Calculated properties

Si-Br hydrolysis (aq., HF-assisted, Si(SiH3)3-Br cluster for post-halogen-etch Si), associative pathway, 3 additional explicit waters, etchant concentration 1 mol/L / ωB97M-V/C-PCM//B3LYP-D4 (remark: this method missed its lab check; rough, as its top isn't a saddle) / Gibbs energy barrier at 25 °C (largest rise from the reactants or any minimum reached first, even off the path) 45.6 kJ/mol / log10 of the Eyring rate per bond in s⁻¹ (25 °C, 1 mol/L of etchant) 4.8
amorphous oxide with a metal composition of In:Ga:Zn = 1:1:2, O atom (bonded to 1 In, 1 Ga and 2 Zn; 3.82 Å from the defect) at an O vacancy (charge 0; the missing O was bonded to 1 In and 3 Zn; nearest metals In at 1.6 Å, Zn at 1.8 Å, Zn at 2.3 Å, Zn at 2.4 Å and Ga at 3.6 Å) / r²SCAN (remark: such values missed their lab check; a learned potential made the glass) / quadrupole coupling C_Q of ¹⁷O 2.07 MHz / field-gradient asymmetry η 0.87
gas-phase ion-pair formation e⁻ + MoCl5(OMe2) → MoCl5⁻ + Me2O⁺ + e⁻ / B2GP-PLYP-D3(BJ)//ωB97X-D3(BJ) (remark: not checked against measurements) / thermochemical threshold energy at 0 K 6.57 eV
Al(CH3CH(CH2)CH3)2(iPr-amd) adsorbed on Al-terminated θ-CuAl2(001), iPr-amd: N,N'-diisopropylacetamidinate / rev-vdW-DF2 (remark: this method missed its lab check on binding energies) / harmonic free energy of adsorption at 10 Pa (200 °C) 0.36 eV / harmonic free energy of adsorption at 10 Pa (300 °C) 0.66 eV / harmonic free energy of adsorption at 10 Pa (400 °C) 0.97 eV
free-standing (101) slab of tetragonal (P42/nmc) HfO2 with 5 cation layers, planes indexed using lattice constants 3.6, 3.6, 5.2 Å, after adsorption of 1 NH3 on each face of the 45 Å² cell / r²SCAN+rVV10 (remark: not checked against measurements; it may have no barrier to the lower form; only metastable) / mean cation Bader charge in cation layer 1 (counted from the surface, mean of both faces) 2.64 e / mean cation Bader charge in cation layer 2 (counted from the surface, mean of both faces) 2.67 e / mean cation Bader charge in cation layer 3 (counted from the surface, mean of both faces) 2.67 e
(0001) face of ruthenium with atomic oxygen adsorbed in one of every four hcp hollows (2×2 periodicity), (dimethylamino)trimethylsilane adsorbed, in-plane cell area 1.01 nm² / r²SCAN+rVV10 / change in the cell's dipole moment on adsorption (positive if its positive end points outward) 0.68 e Å / change in work function on adsorption -1.22 eV / zero-point correction to the adsorption energy 0.01 eV / harmonic entropy of adsorption (250 °C, 1 bar) -201 J/(mol K)
substitutional N at the O site in a-InGaZnO with In:Ga:Zn = 4:2:3, O position, pre-defect bond distances (Å): 1.82 (Ga), 1.97 (Zn), 2.02 (Zn), 2.26 (In), EC − EF = 0, ref. ½N2 and ½O2 / DD-PBE0 (remark: a learned potential made the glass; not checked against measurements, and a related check on crystals missed; a single hole may be bound too weakly; one site in one model) / formation energy (charge 0) 5.17 eV
gas-phase dissociative ionization e⁻ + Zn(nBu) → Zn⁺ + nBu + 2 e⁻ / B2GP-PLYP-D3(BJ)//ωB97X-D3(BJ) (remark: not checked against measurements) / thermochemical threshold energy at 0 K 9.74 eV
one Na atom on free-standing monolayer 1T-PtSe2 with two Se vacancies, one in each face and as close as they can be / rev-vdW-DF2 on r²SCAN+rVV10 geometries (remark: the same calculation in r2SCAN+rVV10 missed its lab check) / binding energy (at its deepest site, against the free atom, positive if bound) 2.45 eV / energy relative to the free atom (at the transition state for passing through) -0.76 eV / energy relative to an adatom on the pristine sheet (at its deepest site) -0.96 eV / energy relative to an adatom on the pristine sheet (at the transition state for passing through) 0.74 eV
heavily nitrogen-doped 3C-SiC (F-43m) with 1.56% carbon-site substitution (7.6×10²⁰ cm⁻³), periodic neutral impurities, r2SCAN lattice of the undoped host, spin-orbit coupling neglected / TASK on r²SCAN geometries (remark: not checked against measurements) / Fermi level above the conduction band edge (undoped host with as many electrons in rigid bands) 0.450 eV / density of states at the Fermi level (undoped host with as many electrons in rigid bands) 2.7e+21 per eV per cm³
amorphous indium-zinc oxide (1:3 In:Zn), O atom (bonded to 1 In and 3 Zn at 1.97 to 2.11 Å), melt-quench model no. 1, without defects / HSE06 on r²SCAN geometries (remark: such values missed their lab check; a learned potential made the glass) / quadrupole coupling C_Q of ¹⁷O -2.55 MHz
amorphous oxide with a metal composition of In:Ga:Zn = 1:3:2, In atom (neighbours O at 2.04, 2.13, 2.15 and 2.52 Å; nearest metal Ga at 2.92 Å; 2.04 Å from the defect) with the most spin in its sphere at an O vacancy (charge +1; the missing O was bonded to 2 In, 1 Ga and 1 Zn; nearest metals In at 2.0 Å, In at 2.0 Å, Ga at 2.2 Å, Zn at 2.5 Å and Zn at 3.6 Å) / HSE06 on r²SCAN geometries (remark: a learned potential made the glass; this form is never the stable one in HSE06) / net s spin on the atom (in its PAW sphere) 0.141 electrons / net p spin on the atom (in its PAW sphere) 0.072 electrons / net d spin on the atom (in its PAW sphere) 0.006 electrons